DFT results

* TiW6 in No. 166: HSE06 hybrid DFT calculated Eg 0.00 eV
* Li3ClI2 in Imm2, +1.5% biaxial strain in the (001) plane, other dimensions held: HSE06 hybrid DFT calculated Eg 5.15 eV
* Ca4Ir2InGaN2 in I4/mmm: DFT (PBEsol) heat of formation -0.60 eV atom⁻¹
* SrAgPdGe2 in No. 119: r2SCAN meta-GGA calculated density 7.226 g cm⁻³, average nearest-neighbor distance ⟨dNN⟩ 2.722 Å, a-axis lattice constant 4.454 Å, lattice constant c 10.36 Å, mean bond length between the Ag site and its 4 nearest neighbours 2.596 Å